Simulation summary

## Ge2Ta2O7 [Cmc21], (010) surface
r2SCAN+rVV10 results
surface energy γ: 0.82 J m⁻²